First-principles data

half-Heusler YPdBi [F-43m], electrons
functional: HSE06+SOC
Seebeck coefficient at 300 K (doping 1e+18 per cm³): -24 μV/K
Seebeck coefficient at 300 K (doping 1e+19 per cm³): -317 μV/K
Seebeck coefficient at 300 K (doping 1e+20 per cm³): -197 μV/K
Seebeck coefficient at 300 K (doping 1e+21 per cm³): -48 μV/K

GaAlO₃ [R32]
functional: r²SCAN
largest longitudinal e: 0.26 C/m²
largest longitudinal d: 1.0 pC/N
largest shear d: 2.0 pC/N
size of hydrostatic d: 0.0 pC/N
largest longitudinal g: 10.5 mV m/N
largest thickness coupling k2: 0.2 %

CsRb2SiF7 [P4/mbm]
functional: r²SCAN
rms displacement along one axis at 298 K (Cs): 0.146 Å
rms displacement along one axis at 298 K (Rb): 0.134 Å
rms displacement along one axis at 298 K (Si): 0.107 Å
rms displacement along one axis at 298 K (F): 0.152 Å

KCu₂NbS₄ [Ama2]
functional: r²SCAN
mean on site force constant (K): 10 N/m
mean on site force constant (Cu): 87 N/m
mean on site force constant (Nb): 417 N/m
mean on site force constant (S): 147 N/m

AgPdZr₂F₁₁ [C2/m]
functional: r²SCAN and HSE06
remark: has imaginary modes
highest polar longitudinal frequency: 671 cm-1

CsAu(NH₃) [C2/c], electrons as charge carriers
functional: HSE06+SOC
Seebeck coefficient at 600 K (doping 1e+18 per cm³): -621 μV/K
Seebeck coefficient at 600 K (doping 1e+19 per cm³): -423 μV/K
Seebeck coefficient at 600 K (doping 1e+20 per cm³): -231 μV/K
Seebeck coefficient at 600 K (doping 1e+21 per cm³): -69 μV/K

Ti₆CO₂ [P-31m]
functional: r²SCAN
vibrational free energy (50 K): 59 meV/atom
vibrational free energy (100 K): 58 meV/atom
vibrational free energy (200 K): 49 meV/atom
vibrational free energy (298 K): 33 meV/atom
vibrational free energy (600 K): -56 meV/atom
vibrational free energy (1000 K): -231 meV/atom

wurtzite BeS
functional: r²SCAN
vibrational free energy (50 K): 75 meV/atom
vibrational free energy (100 K): 74 meV/atom
vibrational free energy (200 K): 69 meV/atom
vibrational free energy (298 K): 57 meV/atom
vibrational free energy (600 K): -14 meV/atom
vibrational free energy (1000 K): -163 meV/atom

Ag₂SiSe₃ [P2₁/c], hole-type charge carriers
functional: r²SCAN+SOC
remark: The undoped crystal's own electrons and holes change the coefficient by 10 μV/K or more up to 10¹⁸ per cm³ at 900 K, and the second set's often at heavier doping and lower temperature too. Those values hang on the gap, and on giving electrons and holes the same relaxation time. r2SCAN usually makes a gap too narrow. HSE06 gives these bands a gap of 1.68 eV
Seebeck coefficient at 900 K (doping 1e+18 per cm³): 657 μV/K
Seebeck coefficient at 900 K (doping 1e+19 per cm³): 536 μV/K
Seebeck coefficient at 900 K (doping 1e+20 per cm³): 340 μV/K
Seebeck coefficient at 900 K (doping 1e+21 per cm³): 147 μV/K

MgZn₃W₄O₁₆ [P2], electrons as charge carriers
functional: r²SCAN+SOC
Seebeck coefficient at 300 K (doping 1e+18 per cm³): -574 μV/K
Seebeck coefficient at 300 K (doping 1e+19 per cm³): -377 μV/K
Seebeck coefficient at 300 K (doping 1e+20 per cm³): -193 μV/K
Seebeck coefficient at 300 K (doping 1e+21 per cm³): -67 μV/K

BiAlTeO₆ [P312]
functional: HSE
electronic permittivity: 4.24
refractive index: 2.06
birefringence: 0.032
reflectance below the gap: 0.120
electronic polarisability: 13.9 Å³ per formula unit

Sc₂(CO₃)₃ [I2₁3], electrons as charge carriers
functional: HSE06+SOC
remark: The electrons are so heavy that they may hop rather than move in bands, which the calculation assumes
Seebeck coefficient at 900 K (doping 1e+18 per cm³): -870 μV/K
Seebeck coefficient at 900 K (doping 1e+19 per cm³): -671 μV/K
Seebeck coefficient at 900 K (doping 1e+20 per cm³): -473 μV/K
Seebeck coefficient at 900 K (doping 1e+21 per cm³): -274 μV/K

Li₂SiF₆ [P321], hole-type charge carriers
functional: HSE06+SOC
remark: The holes are so heavy that they may hop rather than move in bands, which the calculation assumes
Seebeck coefficient at 600 K (doping 1e+18 per cm³): 889 μV/K
Seebeck coefficient at 600 K (doping 1e+19 per cm³): 690 μV/K
Seebeck coefficient at 600 K (doping 1e+20 per cm³): 492 μV/K
Seebeck coefficient at 600 K (doping 1e+21 per cm³): 293 μV/K

defect chalcopyrite CdGa₂Te₄
functional: r²SCAN+rVV10 and r²SCAN
strongest infrared line: 194 cm-1
strongest infrared line's intensity: 281 km/mol
total infrared intensity: 1019 km/mol
highest polar longitudinal frequency: 225 cm-1

AgInW₂O₈ [C2/c], for T = 600 K
functional: r²SCAN
median speed (heat carriers along the best direction): 1.9 km/s
median lifetime (heat carriers along the best direction): 4.3 ps

SrCuSb [P6₃/mmc], hole-type charge carriers
functional: r²SCAN+SOC
remark: The undoped crystal's own electrons and holes change the coefficient by 10 μV/K or more up to 10¹⁹ per cm³ at 300 K, up to 10¹⁹ at 600 K and up to 10²⁰ at 900 K, and the second set's often at heavier doping and lower temperature too. Those values hang on the overlap, and on giving electrons and holes the same relaxation time. r2SCAN can close a real gap. HSE06 gives these bands a gap of 0.23 eV
Seebeck coefficient at 900 K (doping 1e+18 per cm³): 17 μV/K
Seebeck coefficient at 900 K (doping 1e+19 per cm³): 25 μV/K
Seebeck coefficient at 900 K (doping 1e+20 per cm³): 77 μV/K

Ba6TeS5 [C2/m], at 600 K
functional: r²SCAN+rVV10
lattice thermal conductivity (a): 1.6 W/(m K)
lattice thermal conductivity (b): 1.5 W/(m K)
lattice thermal conductivity (c): 1.7 W/(m K)

LaAg(CO₃)₂ [C2/c], electrons as charge carriers
functional: HSE06+SOC
Seebeck coefficient at 600 K (doping 1e+18 per cm³): -561 μV/K
Seebeck coefficient at 600 K (doping 1e+19 per cm³): -364 μV/K
Seebeck coefficient at 600 K (doping 1e+20 per cm³): -178 μV/K
Seebeck coefficient at 600 K (doping 1e+21 per cm³): -52 μV/K

Sc2Te3 [C2/m]
functional: r²SCAN+SOC
remark: The undoped crystal's own electrons and holes change the coefficient by 10 μV/K or more up to 10¹⁹ per cm³ at 300 K, up to 10²⁰ at 600 K and up to 10²⁰ at 900 K, and the second set's often at heavier doping and lower temperature too. Those values, of which some even have their sign reversed, hang on the overlap, and on giving electrons and holes the same relaxation time. r2SCAN can close a real gap. HSE06 gives these bands a gap of 0.22 eV
undoped carriers of each sign (300 K): 1.7e+19 per cm³
undoped carriers of each sign (600 K): 3.8e+19 per cm³
undoped carriers of each sign (900 K): 7e+19 per cm³

ZnScCrS4 [Imma], at 300 K
functional: r²SCAN
lattice thermal conductivity within one 100 nm grain (a): 4.9 W/(m K)
lattice thermal conductivity within one 100 nm grain (b): 5.1 W/(m K)
lattice thermal conductivity within one 100 nm grain (c): 4.5 W/(m K)

SnTeSe₄ [C2/m], electrons as charge carriers
functional: r²SCAN+SOC
remark: The undoped crystal's own electrons and holes change the coefficient by 10 μV/K or more up to 10¹⁸ per cm³ at 300 K, up to 10¹⁹ at 600 K and up to 10²⁰ at 900 K, and the second set's often at heavier doping and lower temperature too. Those values hang on the gap, and on giving electrons and holes the same relaxation time. r2SCAN usually makes a gap too narrow. HSE06 gives these bands a gap of 0.47 eV
highest power factor over relaxation time (300 K): 7.3 ×10¹⁰ W/(m K² s)
highest power factor over relaxation time (600 K): 24 ×10¹⁰ W/(m K² s)
highest power factor over relaxation time (900 K): 42 ×10¹⁰ W/(m K² s)

Sr₂Pb₂YCu₃O₈ [Pmna]
functional: r²SCAN
remark: has imaginary modes; without LO-TO splitting
highest zone-center phonon frequency: 641 cm-1

PdN₂F₃ [C2/m]
functional: r²SCAN+rVV10 and HSE06
strongest infrared line: 523 cm-1
strongest infrared line's intensity: 569 km/mol
total infrared intensity: 1009 km/mol
highest polar longitudinal frequency: 2406 cm-1

ZnSc₂Se₄ [Fd-3m]
functional: HSE06+SOC
undoped Seebeck coefficient (600 K): -259 μV/K
undoped Seebeck coefficient (900 K): -172 μV/K